Simulation summary

With r2SCAN, we obtain for rhombohedral InY₃O₆ (R3̄, no. 148) a one-dimensional rms displacement of Y atoms at 0 K of 0.034 Å, a one-dimensional rms displacement of In atoms at 0 K of 0.032 Å and a one-dimensional rms displacement of O atoms at 0 K of 0.055 Å. Calculations on Rb5TlCl6 (C2/m) with r2SCAN+rVV10 yield a one-dimensional rms displacement of Rb atoms at 0 K of 0.056 Å, a one-dimensional rms displacement of Tl atoms at 0 K of 0.048 Å and a one-dimensional rms displacement of Cl atoms at 0 K of 0.069 Å. Calculations on CuRhSnS4 (Imma) with r2SCAN yield a one-dimensional rms displacement of Cu atoms at 0 K of 0.050 Å, a one-dimensional rms displacement of Rh atoms at 0 K of 0.032 Å, a one-dimensional rms displacement of Sn atoms at 0 K of 0.036 Å and a one-dimensional rms displacement of S atoms at 0 K of 0.046 Å. With r2SCAN, we obtain for orthorhombic Tb₂SrS₄ (Pnma, no. 62) a one-dimensional rms displacement of Sr atoms at 0 K of 0.045 Å, a one-dimensional rms displacement of Tb atoms at 0 K of 0.035 Å and a one-dimensional rms displacement of S atoms at 0 K of 0.052 Å. With r2SCAN, we obtain for monoclinic Pt₃PdAg₂S₈ (P2/m, no. 10) a one-dimensional rms displacement of Ag atoms at 0 K of 0.047 Å, a one-dimensional rms displacement of Pd atoms at 0 K of 0.033 Å, a one-dimensional rms displacement of Pt atoms at 0 K of 0.029 Å and a one-dimensional rms displacement of S atoms at 0 K of 0.047 Å. Calculations on Li5TcO6 (C2/m) with r2SCAN yield a one-dimensional rms displacement of Li atoms at 0 K of 0.087 Å, a one-dimensional rms displacement of Tc atoms at 0 K of 0.032 Å and a one-dimensional rms displacement of O atoms at 0 K of 0.055 Å. With r2SCAN, we obtain for rhombohedral PaBa₃NaO₆ (R3̄c, no. 167) a one-dimensional rms displacement of Na atoms at 0 K of 0.070 Å, a one-dimensional rms displacement of Ba atoms at 0 K of 0.037 Å, a one-dimensional rms displacement of Pa atoms at 0 K of 0.027 Å and a one-dimensional rms displacement of O atoms at 0 K of 0.067 Å. With r2SCAN+rVV10, we obtain for trigonal Sr₃Se₂S (P3̄m1, no. 164) a one-dimensional rms displacement of Sr atoms at 0 K of 0.043 Å, a one-dimensional rms displacement of Se atoms at 0 K of 0.044 Å and a one-dimensional rms displacement of S atoms at 0 K of 0.054 Å. With r2SCAN, we obtain for CuAl2-type iron digermanide a one-dimensional rms displacement of Fe atoms at 0 K of 0.039 Å and a one-dimensional rms displacement of Ge atoms at 0 K of 0.041 Å. Calculations on 3R-CaGe2 (R-3m) with r2SCAN yield a one-dimensional rms displacement of Ca atoms at 0 K of 0.052 Å and a one-dimensional rms displacement of Ge atoms at 0 K of 0.042 Å. With r2SCAN, we obtain for rhombohedral AlInO₃ (R3̄, no. 148) a one-dimensional rms displacement of In atoms at 0 K of 0.032 Å, a one-dimensional rms displacement of Al atoms at 0 K of 0.043 Å and a one-dimensional rms displacement of O atoms at 0 K of 0.051 Å. Calculations on Sr2VS4 (Pnn2) with r2SCAN+rVV10 yield a one-dimensional rms displacement of Sr atoms at 0 K of 0.050 Å, a one-dimensional rms displacement of V atoms at 0 K of 0.045 Å and a one-dimensional rms displacement of S atoms at 0 K of 0.057 Å.